First-principles data

Crystal, Space group, Case, Theory, Remark, Total reaction energy per atom removed [eV]
bulk La2O3 crystal, P-3m1, etch reaction 1/2 La2O3(s) + 3 HCl(g) + 2 CO(g) → LaCl3(CO)2(g) + 1.5 H2O(g), rev-vdW-DF2//r2SCAN+rVV10, only r2SCAN+rVV10 has a lab check's verdict; the last uptake includes an O atom's return to its site, -0.37
bulk LaCl3, P63/m, etch reaction LaCl3(s) + H2(g) → LaHCl2(g) + HCl(g), r2SCAN+rVV10, -, 5.99
"ZrO2(-111) (monoclinic, fluorinated surface, 18.0 F/nm²)", -, "reaction Zr* + 4 F* + 2 Zn(C2H5)2(g) → Zr vacancy + ZrF2(C2H5)2(g) + 2 ZnF(C2H5)(g) at a top Zr atom (originally bonded to 6 F; already out on the surface, 6.4 Å from its lattice site), with surface reconstruction, 1.33 nm² surface cell", HSE06-D3(BJ)//r2SCAN+rVV10, "r2SCAN+rVV10 missed its lab check on which materials etch; the surface has many rebuilt forms, and lower ones may exist; the surface is metastable, as it has a lower form", 4.81
fluorinated In2O3(111) surface of the bixbyite phase at a F coverage of 3.4 nm⁻², -, "reaction In* + 3 F* + 2 Si(CH3)3(OCH3)(g) → In vacancy + InF(OCH3)2(g) + 2 SiF(CH3)3(g) at a top In atom (originally bonded to 3 O and 3 F), in-plane supercell area: 1.78 nm2", rev-vdW-DF2//r2SCAN+rVV10, r2SCAN+rVV10 missed its lab check on which materials etch, 5.06
bulk Ga2O3 crystal, C2/m, etch reaction 1/2 Ga2O3(s) + 3 HCl(g) + PEt3(g) → GaCl3(PEt3)(g) + 1.5 H2O(g), HSE06-D3(BJ)//r2SCAN+rVV10, only r2SCAN+rVV10 has a lab check's verdict, -1.94
amorphous AlF3, -, "reaction Al* + 3 F* + pyridine(g) → Al vacancy + AlF3(py)(g) (py = pyridine) at a top Al atom (originally bonded to 5 F), 1.39 nm² cell", ωB97M-V//r2SCAN+rVV10, not checked against measurements; one site of one small amorphous model, 2.27
bulk PdCl2 crystal, Pnnm, etch reaction PdCl2(s) + 2 CH3CN(g) → PdCl2(CH3CN)2(g), HSE06-D3(BJ)//r2SCAN+rVV10, only r2SCAN+rVV10 has a lab check's verdict, 0.27
NiCl2(10-14) with one added NiCl2 unit, -, "reaction Ni* + 2 Cl* + 2 H2(g) → NiH2(g) + 2 HCl(g) at the added Ni atom (originally bonded to 4 Cl), 1.44 nm² cell", r2SCAN+rVV10, this method missed its lab check on which materials etch; another spin state is close in energy, 4.57
β-ZrF4(100) with one added ZrF4 unit, -, "reaction Zr* + 4 F* + 4 HBr(g) → ZrBr4(g) + 4 HF(g) at the added Zr atom (originally bonded to 6 F), 1.54 nm² cell", r2SCAN+rVV10, this method missed its lab check on which materials etch, 2.73
bulk ZrF4 crystal, C2/c, etch reaction ZrF4(s) + H2O(g) → ZrF3(OH)(g) + HF(g), r2SCAN+rVV10, -, 3.12
bulk ZnCl2, Pna21, etch reaction ZnCl2(s) + 2 SMe2(g) → ZnCl2(SMe2)2(g), rev-vdW-DF2//r2SCAN+rVV10, only r2SCAN+rVV10 has a lab check's verdict, -0.19
(110) facet of CuBr, -, "reaction Cu* + Br* + pyridine(g) → Cu vacancy + CuBr(py)(g) (py = pyridine) at a top Cu atom (originally bonded to 3 Br), in-plane supercell area: 1.78 nm2", rev-vdW-DF2//r2SCAN+rVV10, "not checked against measurements; the whole slab distorted, so it may not be the real surface", 0.46
GaF3(01-12) slab at its fivefold-coordinated site, -, "reaction Ga* + 3 F* + PEt3(g) → Ga vacancy + GaF3(PEt3)(g) at a top Ga atom (originally bonded to 5 F), in-plane supercell area: 2.01 nm2", ωB97M-V//r2SCAN+rVV10, not checked against measurements, 2.70
HfOF2 (amorphous), -, "reaction Hf* + 4 F* + 3 Ga(NMe2)3(g) → Hf vacancy + HfF(NMe2)3(g) + 3 GaF(NMe2)2(g) at a top Hf atom (originally bonded to 6 F), in-plane supercell area: 1.39 nm2", ωB97M-V//r2SCAN+rVV10, r2SCAN+rVV10 missed its lab check on which materials etch; one site of one small amorphous model, 4.40
bulk ScF3 crystal, Pm-3m, etch reaction ScF3(s) + Hacnac(g) → ScF2(acnac)(g) + HF(g) (acnac = 4-iminopent-2-en-2-olate), r2SCAN+rVV10, -, 3.16
(001) facet of SnF4, -, "reaction Sn* + 4 F* + 4 H2(g) → Sn vacancy + SnH4(g) + 4 HF(g) at a top Sn atom (originally bonded to 6 F), in-plane supercell area: 1.65 nm2", r2SCAN+rVV10, this method missed its lab check on which materials etch, 6.12
(100) facet of AgCl, -, "reaction Ag* + Cl* + Hhfac(g) → Ag vacancy + Ag(hfac)(g) + HCl(g) at a top Ag atom (originally bonded to 4 Cl), in-plane supercell area: 1.81 nm2", RPBE//r2SCAN+rVV10, "r2SCAN+rVV10 missed its lab check on which materials etch; the whole slab distorted, so it may not be the real surface", 1.46
bulk CuCl, F-43m, etch reaction CuCl(s) + CH3OH(g) → Cu(OCH3)(g) + HCl(g), rev-vdW-DF2//r2SCAN+rVV10, only r2SCAN+rVV10 has a lab check's verdict, 3.39
bulk PbF2 crystal, Fm-3m, etch reaction PbF2(s) + 2 H2(g) → PbH2(g) + 2 HF(g), ωB97M-V//r2SCAN+rVV10, only r2SCAN+rVV10 has a lab check's verdict, 4.43
CrF3(01-12) slab at its fivefold-coordinated site, -, "reaction Cr* + 3 F* + 3 Sn(acac)2(g) → Cr vacancy + Cr(acac)3(g) + 3 SnF(acac)(g) at a top Cr atom (originally bonded to 5 F), in-plane supercell area: 1.27 nm2", rev-vdW-DF2//r2SCAN+rVV10, r2SCAN+rVV10 missed its lab check on which materials etch; includes a rearrangement of the surface; its electronic state is in doubt, 2.12
(01-12) facet of InF3, -, "reaction In* + 3 F* + DME(g) → In vacancy + InF3(DME)(g) (DME = 1,2-dimethoxyethane) at a top In atom (originally bonded to 6 F), in-plane supercell area: 1.17 nm2", HSE06-D3(BJ)//r2SCAN+rVV10, not checked against measurements, 3.31
Co(s), P63/mmc, etch reaction Co(s) + 2 HCOOH(g) → Co(HCOO)2(g) + H2(g), rev-vdW-DF2//r2SCAN+rVV10, only r2SCAN+rVV10 has a lab check's verdict, 2.04
bulk Cu2O crystal, Pn-3m, etch reaction 1/2 Cu2O(s) + HCl(g) + PMe3(g) → CuCl(PMe3)(g) + 0.5 H2O(g), rev-vdW-DF2//r2SCAN+rVV10, only r2SCAN+rVV10 has a lab check's verdict, -0.82
(111) facet of CaF2, -, "reaction Ca* + 2 F* + SiH4(g) → Ca vacancy + CaHF(g) + SiH3F(g) at a top Ca atom (originally bonded to 7 F), in-plane supercell area: 1.52 nm2", r2SCAN+rVV10, this method missed its lab check on which materials etch, 7.68
(110) facet of NiF2, -, "reaction Ni* + 2 F* + 2 HBr(g) → Ni vacancy + NiBr2(g) + 2 HF(g) at a top Ni atom (originally bonded to 5 F), in-plane supercell area: 1.20 nm2", r2SCAN+rVV10, this method missed its lab check on which materials etch, 4.18
"chlorinated monoclinic HfO2(-111), with 9.2 Cl per nm²", -, "reaction Hf* + 4 Cl* + PF3(g) → Hf vacancy + HfCl4(PF3)(g) at a top Hf atom (originally bonded to 4 O and 3 Cl), 1.31 nm² cell", RPBE//r2SCAN+rVV10, not checked against measurements; includes the strain of a crowded layer; may include a rearrangement of the surface, -2.31
bulk SrF2 crystal, Fm-3m, etch reaction SrF2(s) + CH3COOH(g) → SrF(CH3COO)(g) + HF(g), rev-vdW-DF2//r2SCAN+rVV10, only r2SCAN+rVV10 has a lab check's verdict, 3.88
clean MgO(100), -, "reaction Mg* + 2 Hdmae(g) → Mg vacancy holding 2 H + Mg(dmae)2(g) (dmae = 2-dimethylaminoethoxide) at a top Mg atom (originally bonded to 5 O), in-plane supercell area: 1.41 nm2", r2SCAN+rVV10, this method missed its lab check on which materials etch, 1.31
bulk Y2O3, Ia-3, etch reaction 1/2 Y2O3(s) + 3 HCl(g) + 2 pyridine(g) → YCl3(py)2(g) + 1.5 H2O(g) (py = pyridine), ωB97M-V//r2SCAN+rVV10, only r2SCAN+rVV10 has a lab check's verdict, -1.60
bulk LaF3, P-3c1, etch reaction LaF3(s) + 3 Htfac(g) → La(tfac)3(g) + 3 HF(g) (tfac = trifluoroacetylacetonate), HSE06-D3(BJ)//r2SCAN+rVV10, only r2SCAN+rVV10 has a lab check's verdict, 3.37
(001) facet of CuCl2, -, "reaction Cu* + 2 Cl* + 2 Hacnac(g) → Cu vacancy + Cu(acnac)2(g) + 2 HCl(g) (acnac = 4-iminopent-2-en-2-olate) at a top Cu atom (originally bonded to 4 Cl), in-plane supercell area: 1.67 nm2", HSE06-D3(BJ)//r2SCAN+rVV10, r2SCAN+rVV10 missed its lab check on which materials etch; a lower magnetic state may exist; its electronic state is in doubt, 3.25
bulk YF3, Pnma, etch reaction YF3(s) + HBr(g) → YF2Br(g) + HF(g), ωB97M-V//r2SCAN+rVV10, only r2SCAN+rVV10 has a lab check's verdict, 4.75